Simulation summary

compound & space group & system & method & remark & d$_{min}$(Be–X) in bulk, X = any neighboring atom, charge state -1 [Å] & Löwdin atomic charge on Be in the bulk (q = -1) [e] \\
\hline
cubic indium phosphide InP & No. 216 & substitutional Be on the In site at the P core of the Lomer edge dislocation, Burgers vector 1/2⟨110⟩, line along ⟨110⟩, glide plane (001), core structure: 5/7 ring, one defect per 16.7 Å of line & r2SCAN meta-GGA & the crystal between the cell's cores is strongly sheared & 2.26 & 1.37 \\